Simulation summary

With PBEsol, we obtain for B2 RuGa (#221) an electronic DOS in a window of about ±0.4 eV centered on the Fermi energy of 0.838 states/eV per atom, an isotropic shear modulus μ (Hill approximation) of 103.7 GPa, a Young's modulus (Voigt–Reuss–Hill average) of 270.2 GPa, an elastic constant C11 of 331.7 GPa, an elastic constant C12 of 176.4 GPa and an elastic constant C44 of 125.9 GPa.
Calculations on Zr5GeTa2C2 (#139) with HSE06 yield an electronic DOS in a window of about ±0.4 eV centered on the Fermi energy of 0.540 states/eV per atom and a highest Γ-point phonon frequency of the simulation cell of 585.3 cm⁻¹.